First-principles data

Cu2HgSiTe3S (Cm, monoclinic) | HSE06 hybrid DFT | calculated minimum vertical gap between the valence and conduction bands 0.91 eV
tin iridium oxide SnIrO4 (Cmmm, orthorhombic) | r2SCAN meta-GGA | B0 237 GPa
IrCu3 intermetallic (Pnma, orthorhombic) | r²SCAN, from the optical spectrum | plasma frequency ωp of the free electrons 3.56 eV
zirconium nitride ZrN (P6_3/mmc, hexagonal), (10-12) surface plane | r2SCAN meta-GGA | surface formation energy 2.07 J m⁻²